{"compound": "second transition state in the aqueous oxidation of the Si-Ge bond of Si(OH)F2-GeH3 (a cluster model of SiGe) by peracetic acid", "system": "3 further explicit waters, etchant at 1 mol/L, multistep oxidation; at this point: Ge-O forms, Si-Ge breaks and O-O breaks", "method": "B3LYP-D4/C-PCM", "Si(central)–Ge(leaving) bond length [angstrom]": 2.486, "magnitude of the imaginary vibrational frequency [cm^-1]": 458}
{"compound": "first saddle point for oxidation of the Si-Ge bond of Si(GeH₃)₂(OH)-GeH₃, a cluster model of SiGe, by H₂SO₅ in water", "system": "3 further explicit waters, etchant at 1 mol/L, its parts already together, multistep oxidation; at this point: Si-O forms and 2 H transfers", "method": "B3LYP-D4/C-PCM", "Si(central)–Ge(leaving) bond length [angstrom]": 2.397, "magnitude of the imaginary vibrational frequency [cm^-1]": 295, "interatomic distance r(Si-O) for the developing bond [angstrom]": 1.933, "attack angle relative to the bond to the leaving group [degrees]": 94}
{"compound": "the intermediate in the aqueous oxidation of the Si-Ge bond of Si(OH)2-Ge on an edge of a ten-atom cage cut from silicon and capped with H, as on a (100) face, with Si elsewhere (a cluster model of SiGe) by peracetic acid", "system": "3 further explicit waters, etchant at 1 mol/L, multistep oxidation; at this point: adduct", "method": "B3LYP-D4/C-PCM", "Si(central)–Ge(leaving) bond length [angstrom]": 2.454}